Simulation summary

Crystal; Symmetry; Functional; Remark; Computed G0W0 band gap without excitonic effects [eV]
sodium arsenide; P63cm; G0W0 from r2SCAN, before the exciton; -; 1.10
Li4Mg24Zn8Hf3O40; P1; G0W0 from r2SCAN, before the exciton; -; 5.73
Mg15Zn4O19; R-3; G0W0 from r2SCAN, before the exciton; -; 6.11
CsTmCdTe3; Cmcm; G0W0 from r2SCAN, before the exciton; 4f levels left out; 2.89
InAl2N3; Cmc21; G0W0 from r2SCAN, before the exciton; -; 3.91
LiYH4; Pban; G0W0 from r2SCAN, before the exciton; -; 4.28
calcium cyanamide; R-3m; G0W0 from r2SCAN, before the exciton; -; 5.97
Rb2Si4O9; P63/m; G0W0 from r2SCAN, before the exciton; -; 8.28
LiN3O4·2H2O; C2/c; G0W0 from r2SCAN, before the exciton; -; 6.65
ordered Na0.4Li1.6O; I4/mmm; G0W0 from r2SCAN, before the exciton; -; 7.52
K2CdH4; Pnma; G0W0 from r2SCAN, before the exciton; -; 6.35
NaCl-type radium oxide; -; G0W0 from r2SCAN, before the exciton; -; 3.57
Ca4Ta2O9; P-3c1; G0W0 from r2SCAN, before the exciton; -; 7.04
Al34(NH)4(NH2)N31; Cm; G0W0 from r2SCAN, before the exciton; -; 5.70
Al2Ge5O13; P-1; G0W0 from r2SCAN, before the exciton; -; 5.37